First-principles data

r2SCAN run on Zr₃NiIr₂Al₃ (P6̄2m) finished: ε″ (interband, 0.5 eV) = 48, ε″ (interband, 0.75 eV) = 25, ε″ (interband, 1 eV) = 26, ε″ (interband, 1.25 eV) = 30, ε″ (interband, 1.5 eV) = 38, ε″ (interband, 2 eV) = 23